Computed values

formula, space group, system, theory, remark, result
Sc3NiGa3Si2, P31m, "neutral Ga-on-Si antisite, 27-atom cell", LDA, -, density of electronic states g(E) within roughly 0.4 eV on either side of the Fermi level 0.440 states/eV per atom
TiZr3HfN5, "I4mm, tetragonal", "O_N defect (next to 1 Hf, 1 Ti and 4 Zr), 10% O", HSE, -, density of electronic states g(E) within roughly 0.4 eV on either side of the Fermi level 0.305 states/eV per atom
Fe4MnSc, "F-43m, cubic", "Mo_Fe defect, 3.12% Mo", r²SCAN, doubtful, density of electronic states g(E) within roughly 0.4 eV on either side of the Fermi level 1.018 states/eV per atom; electron spin polarization in an energy window around E_F -52.87 %; total magnetization of the cell 96.5 Bohr magnetons; largest single-site spin moment (m_max) 3.814 Bohr magnetons
WRuCu2Al6, Amm2, "neutral W-on-Cu antisite (14-fold site), 30-atom cell", r²SCAN+D3(BJ)-ATM, -, density of electronic states g(E) within roughly 0.4 eV on either side of the Fermi level 0.380 states/eV per atom